Task: estimate the HSE06//r²SCAN+rVV10 result for the removal of one surface atom as TiF4(g) on tetragonal SrTiO$_{3}$(001) with TiO$_{2}$ termination, initially bare, after uptake of 9.9 HF/nm² (1.21 nm² cell) (remark: not checked against measurements; a rebuilt layer, which a real surface needn't reach; an upper bound).
Answer: E$_{rem}$, lowest value among the sites found, any ligands sourced from the surface 3.72 eV

Task: estimate the r²SCAN+rVV10 result for the removal of one surface atom as H2O(g) on initially clean m-HfO$_{2}$($\bar{1}$11) with an adsorbed HBr density of 5.3 × 10¹⁴ cm⁻² (1.31 nm² cell) (remark: not checked against measurements; a rebuilt layer, which a real surface needn't reach; an upper bound).
Answer: E$_{rem}$, lowest value among the sites found, any ligands sourced from the surface 1.32 eV

Q: What does RPBE//r²SCAN+rVV10 give for the removal of one surface atom as Rh(g) on F-covered Rh(100) at a coverage of 27.9 F atoms/nm², starting from the clean surface (1.15 nm² cell) (remark: not checked against measurements; a rebuilt layer, which a real surface needn't reach; an upper bound; its electronic state is in doubt; r2SCAN+rVV10's magnetism here may be an artefact)?
A: The E$_{rem}$, lowest value among the sites found, any ligands sourced from the surface is 4.49 eV.

Q: What does rev-vdW-DF2//r²SCAN+rVV10 give for the removal of one surface atom as H2O(g) on hydroxylated bixbyite Y2O3(111), with 3.1 bridging OH per nm², after adsorbing 0.5 HCl per nm² (1.94 nm² cell) (remark: not checked against measurements; an upper bound)?
A: The E$_{rem}$, lowest value among the sites found, any ligands sourced from the surface is 2.00 eV.

Q: What does RPBE//r²SCAN+rVV10 give for the removal of one surface atom as GaCl3(g) on clean (110) surface of GaAs following HCl adsorption to a coverage of 6.7 molecules/nm² (1.35 nm² cell) (remark: not checked against measurements; a rebuilt layer, which a real surface needn't reach; an upper bound)?
A: The E$_{rem}$, lowest value among the sites found, any ligands sourced from the surface is 0.75 eV.

Q: What does RPBE//r²SCAN+rVV10 give for the removal of one surface atom as ZrF4(g) on initially clean (100) surface of ZrN after 2.4 N per nm² have each been replaced by 3 F (0.84 nm² cell) (remark: not checked against measurements; an upper bound)?
A: The E$_{rem}$, lowest value among the sites found, any ligands sourced from the surface is 3.12 eV.

Q: What does r²SCAN+rVV10 give for the removal of one surface atom as Ge(g) on initially bare Ge(100), with buckled dimers (p(2×2)), after adsorbing 1.6 S per nm² (1.28 nm² cell) (remark: not checked against measurements; a rebuilt layer, which a real surface needn't reach; an upper bound)?
A: The E$_{rem}$, lowest value among the sites found, any ligands sourced from the surface is 4.56 eV.

Task: estimate the r²SCAN+rVV10 result for the removal of one surface atom as MgF2(g) on fluorinated MgO(111), 13.1/nm² bridging F, 1.1/nm² adsorbed HF (0.92 nm² cell) (remark: not checked against measurements; an upper bound).
Answer: E$_{rem}$, lowest value among the sites found, any ligands sourced from the surface 5.64 eV

Q: What does r²SCAN+rVV10 give for the removal of one surface atom as AuF(g) on F-covered Au(100) at a coverage of 5.9 F atoms/nm², starting from the clean surface (1.34 nm² cell) (remark: not checked against measurements; an upper bound)?
A: The E$_{rem}$, lowest value among the sites found, any ligands sourced from the surface is 3.84 eV.

Task: estimate the rev-vdW-DF2//r²SCAN+rVV10 result for the removal of one surface atom as GaCl3(g) on (10$\bar{1}$0) surface of GaN, capped with one OH per top-layer Ga and one H per top-layer N, after uptake of 6.1 HCl per nm² (0.99 nm² cell) (remark: not checked against measurements; a rebuilt layer, which a real surface needn't reach; an upper bound).
Answer: E$_{rem}$, lowest value among the sites found, any ligands sourced from the surface 1.59 eV

Task: estimate the r²SCAN+rVV10 result for the removal of one surface atom as H2O(g) on initially bare (110)-oriented rutile SnO$_{2}$ after a surface uptake of 2.3 × 10¹⁴ HF/cm² (1.29 nm² cell) (remark: not checked against measurements; an upper bound; sensitive to the slab's thickness).
Answer: E$_{rem}$, lowest value among the sites found, any ligands sourced from the surface 3.89 eV

Q: What does r²SCAN+rVV10 give for the removal of one surface atom as CF(g) on diamond(100)-(2×1), with one H on each dimer atom, after replacing 7.9 H per nm² by F (1.01 nm² cell) (remark: not checked against measurements; an upper bound)?
A: The E$_{rem}$, lowest value among the sites found, any ligands sourced from the surface is 9.18 eV.

Q: What does RPBE//r²SCAN+rVV10 give for the removal of one surface atom as Si(g) on N-adsorbed Si(100) (θ = 13.5 N/nm², clean starting surface: p(2×2), buckled dimers) (1.18 nm² cell) (remark: not checked against measurements; a rebuilt layer, which a real surface needn't reach; an upper bound)?
A: The E$_{rem}$, lowest value among the sites found, any ligands sourced from the surface is 4.91 eV.

Task: estimate the RPBE//r²SCAN+rVV10 result for the removal of one surface atom as RuI4(g) on I-covered Ru(10$\bar{1}$0) at a coverage of 13.1 I atoms/nm², starting from the clean surface (0.92 nm² cell) (remark: not checked against measurements; a rebuilt layer, which a real surface needn't reach; an upper bound; its electronic state is in doubt; r2SCAN+rVV10's magnetism here may be an artefact).
Answer: E$_{rem}$, lowest value among the sites found, any ligands sourced from the surface -0.78 eV

Task: estimate the r²SCAN+rVV10 result for the removal of one surface atom as H2O(g) on α-cristobalite SiO$_{2}$(101) surface, reconstructed and NH$_{2}$-decorated, after 2.5 HCl/nm² have adsorbed (1.63 nm² cell) (remark: not checked against measurements; an upper bound; the surface is metastable, as it has a lower form).
Answer: E$_{rem}$, lowest value among the sites found, any ligands sourced from the surface 2.76 eV

Task: estimate the HSE06//r²SCAN+rVV10 result for the removal of one surface atom as H2O(g) on (0001) surface of hexagonal La$_{2}$O$_{3}$, initially bare, after adsorbing 1.7 HF per square nanometre (1.20 nm² cell) (remark: not checked against measurements; a rebuilt layer, which a real surface needn't reach; an upper bound).
Answer: E$_{rem}$, lowest value among the sites found, any ligands sourced from the surface 1.21 eV

Task: estimate the RPBE//r²SCAN+rVV10 result for the removal of one surface atom as CI4(g) on 4H-SiC(000-1), with one H on each top C atom, after replacing 9.2 H per nm² by I (0.98 nm² cell) (remark: not checked against measurements; an upper bound; on the hexagonally stacked one of this polytype's two terraces; this coverage is unstable against its neighbours, or a lower structure was missed).
Answer: E$_{rem}$, lowest value among the sites found, any ligands sourced from the surface -3.11 eV

Q: What does rev-vdW-DF2//r²SCAN+rVV10 give for the removal of one surface atom as InBr3(g) on InP(110) surface carrying 10.9 adsorbed bromine atoms per nm², with no adsorbates beforehand (1.47 nm² cell) (remark: not checked against measurements; a rebuilt layer, which a real surface needn't reach; an upper bound)?
A: The E$_{rem}$, lowest value among the sites found, any ligands sourced from the surface is 1.94 eV.

Q: What does rev-vdW-DF2//r²SCAN+rVV10 give for the removal of one surface atom as NH3(g) on NbN(100) surface carrying 5.2 adsorbed hydrogen atoms per nm², with no adsorbates beforehand (0.78 nm² cell) (remark: not checked against measurements; a rebuilt layer, which a real surface needn't reach; an upper bound)?
A: The E$_{rem}$, lowest value among the sites found, any ligands sourced from the surface is 1.45 eV.

Q: What does r²SCAN+rVV10 give for the removal of one surface atom as PdF2(g) on F-covered Pd(111) at a coverage of 5.1 F atoms/nm², starting from the clean surface (0.79 nm² cell) (remark: not checked against measurements; an upper bound; its electronic state is in doubt; r2SCAN+rVV10's magnetism here may be an artefact)?
A: The E$_{rem}$, lowest value among the sites found, any ligands sourced from the surface is 4.67 eV.

Task: estimate the r²SCAN+rVV10 result for the removal of one surface atom as TiF4(g) on HF/anatase-TiO$_{2}$(001) (coverage 7.0 nm⁻², clean starting surface) (1.28 nm² cell) (remark: not checked against measurements; a rebuilt layer, which a real surface needn't reach; an upper bound; the starting surface has a lower form).
Answer: E$_{rem}$, lowest value among the sites found, any ligands sourced from the surface 4.72 eV

Q: What does r²SCAN+rVV10 give for the removal of one surface atom as IrBr3(g) on initially bare Ir(100), after adsorbing 13.6 Br per nm² (1.18 nm² cell) (remark: not checked against measurements; a rebuilt layer, which a real surface needn't reach; an upper bound)?
A: The E$_{rem}$, lowest value among the sites found, any ligands sourced from the surface is 3.32 eV.

Q: What does RPBE//r²SCAN+rVV10 give for the removal of one surface atom as AlI3(g) on initially bare Al(110), after adsorbing 6.7 I per nm² (0.90 nm² cell) (remark: not checked against measurements; an upper bound)?
A: The E$_{rem}$, lowest value among the sites found, any ligands sourced from the surface is -0.13 eV.

Q: What does HSE06//r²SCAN+rVV10 give for the removal of one surface atom as AlF3(g) on rearranged form of fluorinated α-Al2O3(1-102), with terminal F and bridging F, after replacing 2.5 O per nm² by 2 F each (1.22 nm² cell) (remark: not checked against measurements; a rebuilt layer, which a real surface needn't reach; an upper bound)?
A: The E$_{rem}$, lowest value among the sites found, any ligands sourced from the surface is 3.03 eV.